crystal	case	functional	remark	result
methylated a-SiO$_{2}$ slab modeling SiOCH, bearing 2.8 Si-CH$_{3}$ groups and 1.4 OH groups per nm²	H2 adsorbed on a full inhibitor layer of pivalic acid (bound by tBuCOOH + OH* → C5H9O2* + H2O; 0.7 per nm²), supercell area 1.45 nm², p$_{gas}$ = 10 Pa	transition-state theory on r2SCAN+rVV10	this method missed its lab check on layers' densities and losses; one patch of a glass that a learned potential made; the slab may have a lower form	log10 θ$_{eq}$ of the intact molecule at 250 °C, neglecting reactions -6.8
bare TiN(100) surface	(2,4-dimethylpentadienyl)(ethylcyclopentadienyl)ruthenium adsorbed on a full inhibitor layer of acetic acid (bound by AcOH → C2H3O2* + ½ H2; 5.6 per nm²), less one molecule per cell,, supercell area 1.78 nm², p$_{gas}$ = 10 Pa	transition-state theory on rev-vdW-DF2//r2SCAN+rVV10	not checked against measurements; with estimated vibrations	log10 θ$_{eq}$ of the intact molecule at 250 °C, neglecting reactions -6.1
bare W(110)	MoO2Cl2 adsorbed on a full inhibitor layer of butylphosphonic acid (bound by BuPO3H2 → PC4H10O3* + ½ H2; 5.4 per nm²), less one molecule per cell,, 1.48 nm² cell, gas at 10 Pa	transition-state theory on rev-vdW-DF2//r2SCAN+rVV10	not checked against measurements; it binds more strongly between the inhibitors; the adsorbed precursor is ionized, so this holds only at about one per cell; the reference layer relaxed to a lower form; with estimated vibrations	log10 θ$_{eq}$ of the intact molecule at 400 °C, neglecting reactions -4.7
a-Si$_{3}$N$_{4}$ slab terminated by NH$_{2}$ (4.3 nm⁻²) and NH (4.3 nm⁻²)	MoF6 adsorbed, supercell area 1.16 nm², p$_{gas}$ = 10 Pa	transition-state theory on optB88-vdW//r2SCAN+rVV10	not checked against measurements; one patch of a glass that a learned potential made; the slab has a lower form	log10 θ$_{eq}$ of the intact molecule at 250 °C, neglecting reactions -3.7
clean Ru(0001)	H2 adsorbed on a full inhibitor layer of butylphosphonic acid (bound by BuPO3H2 → PC4H10O3* + ½ H2; 5.7 per nm²), supercell area 1.57 nm², p$_{gas}$ = 10 Pa	transition-state theory on r2SCAN+rVV10	this method missed its lab check on layers' densities and losses; includes a rearrangement of the surface	log10 θ$_{eq}$ of the intact molecule at 250 °C, neglecting reactions -9.3